{"formula": "PaOI2", "sg": "R3m", "xc": "r2SCAN+rVV10", "calculated E_g (monolayer) [eV]": 0.06, "calculated monolayer bandgap with SOC [eV]": 0.00}
{"formula": "Cu2PuBr8", "sg": "C2/m", "xc": "HSE06", "calculated E_g (monolayer) [eV]": 1.50}
{"formula": "CaEuBr4", "sg": "P2/m", "xc": "r2SCAN+rVV10", "calculated E_g (monolayer) [eV]": 1.40, "calculated monolayer minimum same-spin direct bandgap [eV]": 1.40}
{"formula": "LaSbS3", "sg": "P2_1/c", "xc": "r2SCAN+rVV10", "calculated E_g (monolayer) [eV]": 2.61, "calculated monolayer bandgap with SOC [eV]": 2.56}
{"formula": "OsOBr2", "sg": "Immm", "xc": "r2SCAN+rVV10", "calculated E_g (monolayer) [eV]": 0.53, "calculated lowest single-layer direct bandgap [eV]": 0.55}
{"formula": "Y4CO", "sg": "P2/m", "xc": "r2SCAN+rVV10", "calculated E_g (monolayer) [eV]": 0.00}
{"formula": "SrAt3", "sg": "P2_1/m", "xc": "r2SCAN+rVV10", "calculated E_g (monolayer) [eV]": 0.00}
{"formula": "Li2HfBr6", "sg": "P-31m", "xc": "HSE06", "calculated E_g (monolayer) [eV]": 4.51}